Simulation summary

[PBE] Zr₄CN₃ [Pmmm, no. 47], neutral nitrogen interstitial, 32-atom cell: largest shift of a host atom = 0.209 Å
[TPSS] lithium [Im3̄m, no. 229]: density of states within about 0.4 eV of the Fermi level = 0.487 states/eV per atom
[PBE] cadmium zinc sulfide CdZn₄S₅ [R3m, no. 160]: hole mass (harmonic mean over directions) = 0.533 m_e
[PBE+D3(BJ)] In₃GaTeSe₃ [Cm, no. 8]: mean spacing of the layers = 8.349 Å
[B3LYP] wurtzite indium nitride [P6₃mc, no. 186]: calculated smallest direct gap = 0.923 eV [experimental value: band gap = 0.7 eV (wurtzite, 298 K, approximate)]
[PBEsol] gallium aluminum antimonide GaAl₄Sb₅ [Imm2, no. 44], substitutional tellurium on the antimony site (next to 4 Al), 20% Te: calculated widest gap near the Fermi level = 0.613 eV, calculated gap between filled and empty levels = 0.000 eV [experimental value: Al0.8Ga0.2Sb (alloy, F-43m): band gap = 1.49 eV (300 K, cast ingot, p-type 8.6e17 to 2.8e18 cm-3, optical)]
[LDA] trigonal potassium hexafluorogermanate(101̄0) surface, 19.5 Å film: ionization potential = 7.7 eV
[r2SCAN] BeZn₂S₂Te [Imm2, no. 44]: volume = 21 Å³ per atom
[PBEsol] silver niobium vanadium oxide Ag₆NbVO₈ [C2, no. 5]: density = 6.618 g/cm³, mean distance to the nearest neighbour = 1.935 Å, lattice constant a = 9.857 Å, lattice constant b = 5.020 Å, lattice constant c = 10.34 Å, β of the conventional cell = 115.7 °
[PBE] Na-Au compound Na₂Au [I4/mcm, no. 140], (100) surface, 7.4 Å film: mean distance to the nearest neighbour = 2.938 Å, distance between the film's outermost nuclei = 6.373 Å, shortest distance between two atoms = 2.842 Å
[HSE06@PBE] Ga₂PAs(112̄0) surface [P3m1, no. 156], 5.9 Å film: calculated smallest direct gap = 2.097 eV [experimental value: GaP0.5As0.5 (alloy, F-43m): smallest direct gap = 2.04 eV (polycrystal, 1e+17 carriers per cm³, 300 K, electroreflectance)]
[MACE-MPA-0+D3(BJ) (machine-learned potential)] magnesium zinc oxide MgZn₂O₃ [Cm, no. 8], neutral zinc monovacancy (site 1 of 4), 36-atom cell, from the pure elements: defect formation energy = 4.4 eV